Q: What does LDA give for BaPbAlBiO6 [F-43m] (remark: doubtful: it includes the strain energy of another functional's geometry)?
A: The formation energy per atom is -2.13 eV per atom.

Q: What does PBEsol give for CaZnIn4 [Cmcm]?
A: The formation energy per atom is -0.22 eV per atom.

Q: What does WC give for trigonal disilver hydrogen phosphate (Ag2HPO4) [P3_112] (remark: doubtful: it includes the strain energy of another functional's geometry)?
A: The formation energy per atom is -1.21 eV per atom.

Q: What does MACE-MPA-0 (machine-learned potential) give for a freestanding sheet of monoclinic Nb2Mo3Se10 [Cm] (1-layer) (remark: doubtful: it includes the strain energy of another functional's geometry)?
A: The formation energy per atom is -0.76 eV per atom.

Q: What does MACE-MPA-0 (machine-learned potential) give for HfTi2Te6 [P-31c] (remark: doubtful: it includes the strain energy of another functional's geometry)?
A: The formation energy per atom is -0.77 eV per atom.

Q: What does HSE06 give for Sc4GeN3 [P63/mmc]?
A: The formation energy per atom is -1.77 eV per atom.

Task: estimate the MACE-MPA-0+D3(BJ) (machine-learned potential) result for monoclinic Mg3Sc2SiO8 [Cm].
Answer: formation energy per atom -3.19 eV per atom

Q: What does LDA give for tetragonal AuCu2 [I4/mmm] (remark: doubtful: it includes the strain energy of another functional's geometry)?
A: The formation energy per atom is -0.01 eV per atom.

Task: estimate the r2SCAN result for orthorhombic Mg5Rh6Bi [Cmmm].
Answer: formation energy per atom -0.49 eV per atom

Task: estimate the HSE06 result for monoclinic SrAlNbO5 [C2/c].
Answer: formation energy per atom -3.11 eV per atom

Q: What does MACE-MPA-0+D3(BJ) (machine-learned potential) give for Sr2PbSnO6 [P21/c]?
A: The formation energy per atom is -2.25 eV per atom.

Task: estimate the PET-OMat-S (machine-learned potential) result for a sheet of Bi2In2Sb2Te9 [Cm] (1 layer) (remark: doubtful: it includes the strain energy of another functional's geometry).
Answer: formation energy per atom -0.20 eV per atom

Q: What does vdW-DF-C09 give for tetragonal SbH4I [P4/nmm]?
A: The formation energy per atom is -0.04 eV per atom.

Task: estimate the rev-vdW-DF2 result for monoclinic Al3BP4 [Cm].
Answer: formation energy per atom -0.45 eV per atom

Task: estimate the optPBE-vdW result for monoclinic Na2OsRuF12 [C2] (remark: doubtful: it includes the strain energy of another functional's geometry).
Answer: formation energy per atom -2.21 eV per atom

Task: estimate the LDA result for trigonal SrSn2Ge2 [P-3m1] (remark: doubtful: it includes the strain energy of another functional's geometry).
Answer: formation energy per atom -0.32 eV per atom

Task: estimate the PBEsol result for orthorhombic Rb2GeClBr3 [Immm].
Answer: formation energy per atom -1.45 eV per atom

Q: What does r2SCAN give for cubic La6NiSn2 [Fm-3m]?
A: The formation energy per atom is -0.52 eV per atom.

Q: What does PET-OMAD-S (machine-learned potential) give for orthorhombic BaMg6Ag2Au2 [Amm2]?
A: The formation energy per atom is -0.37 eV per atom.

Task: estimate the r2SCAN result for tetragonal SrRuFeGe2 [I-4m2] (remark: doubtful: it includes the strain energy of another functional's geometry).
Answer: formation energy per atom -0.39 eV per atom

Q: What does r²SCAN+D3(BJ)-ATM give for tetragonal SrRu2SiP [I4mm]?
A: The formation energy per atom is -0.92 eV per atom.

Task: estimate the PET-MAD-S 1.6 (machine-learned potential) result for orthorhombic Hf3V2W4 [Immm].
Answer: formation energy per atom -0.01 eV per atom

Task: estimate the LDA result for ZnCdGe2O6 [R3] (remark: doubtful: it includes the strain energy of another functional's geometry).
Answer: formation energy per atom -1.85 eV per atom

Task: estimate the HSE06 result for tetragonal MgLaAgSi2 [I-4m2] (remark: doubtful: it includes the strain energy of another functional's geometry).
Answer: formation energy per atom -0.51 eV per atom